Task: estimate the transition-state theory on PBEsol with r2SCAN+rVV10's prefactor result for a single Mn atom adsorbed on the Cu(100) surface at a biaxial tensile strain of 3% (remark: not checked against measurements; the prefactor is assumed, and may be tenfold off).
Answer: atomic exchange rate per path, adatom with surface atom, at 25 °C 720 s⁻¹, atomic exchange rate per path, adatom with surface atom, at 100 °C 64000 s⁻¹, atomic exchange rate per path, adatom with surface atom, at 250 °C 1.1e+07 s⁻¹ and atomic exchange rate per path, adatom with surface atom, at 400 °C 1.8e+08 s⁻¹